Computed values

compound & symmetry & case & functional & remark & result \\
\hline
amorphous In-Ga oxide (In:Ga = 2:1) & - & O atom (bonded to 2 In and 1 Ga; 3.40 Å from the defect) at interstitial H (charge +1; as a hydroxyl; nearest metals In at 2.5 Å, In at 2.6 Å, In at 2.8 Å, Ga at 2.8 Å and In at 3.1 Å) & HSE06 on r²SCAN geometries & such values missed their lab check; a learned potential made the glass & quadrupole coupling C_Q of ¹⁷O 5.10 MHz \\
AlH3(N(CH3)3) adsorbed on Mo(110) precovered with 2.3 (Cp) per nm² & - & slab area 1.75 × 10⁻¹⁴ cm² per cell & optB88-vdW//rev-vdW-DF2 & the same calculation in rev-vdW-DF2 missed its lab check on clean surfaces; it may split as it lands; an adsorbed state may be short-lived; the clean surface's cell may differ in width & change in adsorption energy from the clean surface (positive if weaker) 0.23 eV \\
PtAl2 & Fm-3m & Mo migration by the vacancy mechanism, on Al's site, paired with a vacancy of Al & optB86b-vdW on r²SCAN geometries & the same calculation in r2SCAN missed its lab check & activation energy of diffusion at a fixed vacancy concentration 1.36 eV \\
Al₂O₃/In₀.₅Ga₀.₅As(001) stack (As-terminated substrate) & - & Ga atom (bonded to 3 As at 2.45 to 2.57 Å and 1 S at 2.52 Å; bonded to the added S; 2.6 Å into the In0.5Ga0.5As from the interface) at an As dangling bond (backed by one As, one Ga and one In) with S in place of the As (charge 0; 1.3 Å into the In0.5Ga0.5As from the interface) in a stack & HSE06 ΔSCF & atoms' shifts narrowly missed their lab check; one small model of the interface; the alloy is an ordered stand-in & core-level Ga 2p binding-energy shift (relative to the mean line inside the In0.5Ga0.5As without the defect) 0.19 eV \\
gas-phase dissociative electron attachment e⁻ + La(SiMe3)Cl2 → LaCl2⁻ + SiMe3 & - & - & ωB97M-V//ωB97X-D3(BJ) & not checked against measurements & thermochemical threshold energy at 0 K 1.18 eV \\
clean (11-20) surface of AlN & - & reaction AsH3(g) → AsH2* + H* (dissociative adsorption; AsH2 goes to the Al atom and H to the N atom) at two bonded surface atoms (bare Al and bare N), simulation box cross-sectional area: 1.07 nm2 & transition-state theory on RPBE//r²SCAN+rVV10 & r2SCAN+rVV10 missed its lab check on barriers; a higher saddle may lie on the way & log10 of the rate of crossing the barrier in s⁻¹ (from the gas at 1 Torr, per free site, 1100 °C) 0.5; log10 of the rate of crossing the barrier in s⁻¹ (from the gas at 1 Torr, per free site, 1350 °C) 1.0; log10 of the rate of crossing the barrier in s⁻¹ (from the gas at 1 Torr, per free site, 1600 °C) 1.4 \\
aqueous-phase reaction of two molecules of HF with the low-k SiCOH model cluster Si(OH)₂F–CH₃ that breaks the Si–C bond & - & 1 M pre-complexed etchant, +3 explicit H2O, associative route & ωB97M-V/SMD//B3LYP-D4 & this method missed its lab check; B3LYP-D4 and ωB97M-V disagree, so the saddle may be misplaced & gas-phase electronic part of the Gibbs energy barrier at 25 °C 88.7 kJ/mol; continuum solvation part of the Gibbs energy barrier at 25 °C -9.0 kJ/mol; zero-point part of the Gibbs energy barrier at 25 °C 5.4 kJ/mol; thermal enthalpy part of the Gibbs energy barrier at 25 °C 0.5 kJ/mol; entropic (-TΔS) part of the Gibbs energy barrier at 25 °C 52.5 kJ/mol \\
clean InP(110) & - & F atom (bonded to Mo; one of 6 alike) of intact adsorbed MoF6, surface coverage 0.68 nm⁻² & r²SCAN ΔSCF on r²SCAN+rVV10 geometries & its lab check passed, but had no case like this; less sure, as electrons probably drifted into a level that the hole pulls down & core-level F 1s binding energy (from the vacuum level of the adsorbate-free surface, calibrated to one measured line) 689.31 eV \\
CaMgSi₂O₆ in non-crystalline form & - & reaction Si-O + HF → Si-F + H-O of one molecule with one Si-O bond, for cleavage of one typical Si–O bond of length 1.67 Å, Si center bound to 4 O, departing O bound to 2 Si and 1 Ca, angles at O of 88° and 111° to the bond & rev-vdW-DF2 on r²SCAN+rVV10 geometries & barely checked against measurements; a learned potential made the glass; other bonds change too; probably about 0.2 eV too low, to judge by coupled cluster on molecules; the search is unsure in glasses with a metal & transition-state energy (relative to the free gas and the empty glass) 0.56 eV \\
gas-phase protolysis RuCp2 + CH3SH → Ru(CH3S)Cp + CpH & - & - & ωB97X-D3(BJ) & - & Ru-C distance (reacting bond in the first reactant) 2.17 Å; Ru-C Mayer bond order (reacting bond in the first reactant) 2.44; Hirshfeld charge on the Ru in the first reactant 0.30 e; H-S distance (reacting bond in the second reactant) 1.34 Å; H-S Mayer bond order (reacting bond in the second reactant) 0.98 \\
oxidation of the Ge–Si bond in the SiGe cluster model GeH₃-SiH₃ by ClO⁻ in water & - & single-step oxidation in 1 M etchant, 3 extra water molecules treated explicitly & PBE0-D3(BJ)/SMD//B3LYP-D4 & this method missed its lab check & Gibbs energy of the reactant complex relative to the separated reactants (25 °C) 31.1 kJ/mol; Gibbs energy of the transition state relative to the separated reactants (Ge-O forms, Si-O forms, Ge-Si breaks and O-Cl breaks, 25 °C) 54.0 kJ/mol; Gibbs energy of the product complex relative to the separated reactants (25 °C) -353.1 kJ/mol \\
Ge(100)-(2×1), with one H on each dimer atom & - & etch step (*Ge)2(*GeH)Ge• + Cl2(g) → (*Ge)2(*GeH)GeCl + Cl(g) (the dangling bond taking Cl from Cl2), 1.28 nm² cell & r²SCAN+rVV10 & not checked against measurements; without the halogen atom's spin-orbit coupling & adsorption energy before reaction (negative if bound) -0.32 eV \\
HCOOH* → HCO* + OH* on Ru(10-15) precovered with 8.9 O atoms/nm² & - & slab area 1.35 × 10⁻¹⁴ cm² per cell & optB88-vdW//rev-vdW-DF2 & not checked against measurements; the layer rearranges into a higher form than its reference, and a lower one may exist; the search may have missed a lower arrangement of the layer & reaction energy (each species adsorbed separately) 0.24 eV \\
Ga-Zn-O in the amorphous phase (Ga:Zn at. ratio 2:1) & - & O atom (bonded to 3 Ga; 2.98 Å from the defect) at interstitial H (charge -1; as H on metal; nearest metals Ga at 1.6 Å, Ga at 3.3 Å, Ga at 3.4 Å, Ga at 3.5 Å and Ga at 3.5 Å) & DFT (r2SCAN) & not checked against measurements; a learned potential made the glass; usually not the lowest form at this charge; without the cell's charged background, about 0.2 eV higher per unit of positive charge; with the core hole its sign may differ & initial-state O 1s binding-energy shift (relative to its element's mean in the defect-free film) -0.05 eV; initial-state O 1s binding-energy shift (relative to the same atom without the defect) 0.05 eV \\
an extra Co atom in amorphous Al2SiO5 & - & charge -1, Fermi level at mid-gap, mean over cells' lowest sites & HSE06 on r²SCAN geometries & not checked against measurements; a learned potential made the glass & solution energy (against a free Co atom) 0.18 eV \\
HfO2 & Pca21 & interstitial Al & DFT (r2SCAN) & - & Bader charge of the Al atom (defect charge -2) 1.94 e; Bader charge of the Al atom (defect charge -3) 1.92 e \\
C diffusion along the Σ11 symmetric tilt grain boundary of fcc Cu with boundary plane (113) and tilt axis [1-10] & - & - & DFT (PBEsol) & the same calculation in r2SCAN missed its lab check & segregation energy from its most stable site in bulk Cu (negative if bound) -0.79 eV \\
Si at the Σ7 (321)[-111] symmetric tilt grain boundary in bcc W & - & substituting for W, 2.66 solute atoms per nm² & r²SCAN + Landauer transport & this method missed its lab check on pure metals' clean boundaries; may not be converged & specific resistance added to the clean boundary's 0.5 fΩ m²; specific resistance 1.68 fΩ m²; mean electron reflection probability 58.1 %; Landauer conductance per area 0.3466 ×10¹⁵ S/m² \\
m-zirconium oxide & - & niobium–chlorine complex (NbZr–ClO), charge -2, on the O site with 3 Zr at 2.05 to 2.16 Å, atom: Nb with 5 O at 2.03 to 2.25 Å, 1 Cl at 2.46 Å and 1 Zr at 2.74 Å, part of the defect & DFT (r2SCAN) & - & Bader charge of Nb (ground state) 1.62 e \\
the aqueous cleavage of the Si-N bond of Si(NHSiH3)(OH)2-NHSiH3 (a cluster model of silicon nitride) by H3PO4 with H3O⁺ & - & 3 further explicit waters, etchant at 1 mol/L, its parts already together, associative path & ωB97M-V/SMD//B3LYP-D4 & this method missed its lab check; ωB97M-V's Si-N barriers are far below those from measured etch rates & gas-phase electronic part of the Gibbs energy barrier at 25 °C 31.5 kJ/mol; continuum solvation part of the Gibbs energy barrier at 25 °C 7.6 kJ/mol; zero-point part of the Gibbs energy barrier at 25 °C -12.5 kJ/mol; thermal enthalpy part of the Gibbs energy barrier at 25 °C -0.9 kJ/mol; entropic (-TΔS) part of the Gibbs energy barrier at 25 °C 0.8 kJ/mol \\
one Ir atom in Rh(100) (substitutional site, top surface layer) & - & - & rev-vdW-DF2 & - & height of Ir above the clean surface's top atoms -0.03 Å; displacement of Ir from the lattice site 0.03 Å; distance from Ir to the nearest Rh 2.63 Å; Bader charge of Ir -0.16 e; largest displacement of a host atom 0.03 Å \\
Si-Ge bond-breaking step in wet etching of SiGe (modeled by the Si(GeH₃)(SiH₃)(OH)-GeH₃ cluster) by liquid water & - & adduct-free direct route in pure H₂O, 3 explicit waters in addition to the reactants & ωB97M-V/SMD//B3LYP-D4 & this method missed its lab check; the change with temperature is unreliable; ωB97M-V's barriers for Ge and SiGe are far above those from measured etch rates & Gibbs energy barrier at 80 °C (largest rise from the reactants or any minimum reached first) 99.7 kJ/mol; log10 of the Eyring rate per bond in s⁻¹ (80 °C, in pure water) -1.9; Gibbs energy barrier at 160 °C (largest rise from the reactants or any minimum reached first) 114.1 kJ/mol; log10 of the Eyring rate per bond in s⁻¹ (160 °C, in pure water) -0.8 \\
4H-carborundum & No. 186 & oxygen–scandium complex (Oᵢ–Sc_Si), 4H polytype, charge -1, on the Si site with 4 C at 1.88 to 1.89 Å and the C site with 4 Si at 1.89 Å, atom: Sc with 1 O at 2.00 Å and 5 C at 2.12 to 2.90 Å, part of the defect & HSE06 ΔSCF on r²SCAN geometries & such values missed their lab check, which had only other elements & core-level Sc 2p binding-energy shift (relative to Sc on Si's site at charge -1) -0.31 eV \\
Hf₀.₅Zr₀.₅O₂ (polar orthorhombic Pca2₁) doped with Er on 6.25% of the cation sublattice and charge-balanced by vacancies on 1.56% of O sites & - & (111) epitaxial film, biaxial strain of -2%, alloy modelled by one Hf₁₅Zr₁₅Er₂O₆₃ SQS, spatially uniform switching via a tetragonal structure & r²SCAN+rVV10 & this method missed its lab check; real films switch at far lower fields & intrinsic coercive field from the path's steepest slope (forward) 8.6 MV/cm; intrinsic coercive field from the path's steepest slope (backward) 8.0 MV/cm \\